substitutionally Br-doped w-CdS (P6₃mc), Br_S at 1.39% site fraction of the S sublattice, 2.8×10²⁰ cm⁻³, ordered array of neutral impurities with 3m local symmetry, at the pure host's r2SCAN+rVV10 lattice parameters; r2SCAN (remark: not checked against measurements); average Br nearest-neighbor distance 2.844 Å; shortest bond length around Br 2.837 Å; longest bond length around Br 2.864 Å; shift of Br away from its nominal lattice site 0.01 Å; average nearest-neighbor distance of the replaced atom in the undoped crystal 2.534 Å